compound  system  method  remark  log10 of the rate of crossing the barrier in s⁻¹ (from the gas at 1 Torr, per free site, 100 °C)  log10 of the rate of crossing the barrier in s⁻¹ (from the gas at 1 Torr, per free site, 200 °C)  log10 of the rate of crossing the barrier in s⁻¹ (from the gas at 1 Torr, per free site, 300 °C)  log10 of the rate of crossing the barrier in s⁻¹ (from the gas at 1 Torr, per free site, 400 °C)  log10 of the rate constant of crossing the barrier in s⁻¹ (from the adsorbed state, 100 °C)  log10 of the rate constant of crossing the barrier in s⁻¹ (from the adsorbed state, 200 °C)
H-saturated Ge(100)-(2×1) dimer surface, one H per dimer atom  reaction Ge-H* + GaMe3 → Ge-GaMe2* + CH4 (ligand exchange on a hydrogen-ended surface), lateral cell area of 1.28 nm²  transition-state theory on rev-vdW-DF2//r2SCAN+rVV10  not checked against measurements  -5.6  -4.4  -3.6  -3.0  1.7  4.0